[WC] YReIr2Si2 (Cmmm) (remark: doubtful): electronic DOS in a window of about ±0.2 eV centered on the Fermi energy = 0.751 states/eV per atom
[MS2] NbAsP (Cm), -2.25% uniaxial strain along [010]: electronic DOS in a window of about ±0.4 eV centered on the Fermi energy = 0.134 states/eV per atom
[AM05] CsLiSO (P3m1), lattice parameters set to RbLiSO values: electron effective mass m* = 0.74 m₀
[DFT (LDA)] ZrMo2IrSi4 (Pm): net magnetic moment μ = 0.05 μ_B/atom
[AM05+U] Cd2SnGeO6 (R3): calculated band gap Eg = 0.92 eV
[TPSS] rutile GeO2 (P42/mnm), at 9 GPa: lowest zone-center optical phonon frequency (negative if imaginary) = 121.7 cm⁻¹
[MEAM (force field)] PtCu4 (R-3m), +1% biaxial strain in the (0001) plane: energy difference ΔE with respect to the unstrained lattice = 2.118 meV/atom, average in-plane normal stress (+ tensile, − compressive) = 2.592 GPa
[DFT-PBEsol] ordered W₀.₆Mo₀.₄Si₂ (C2/m), [010] axis strained uniaxially by +1%: calculated band gap Eg = 0.00 eV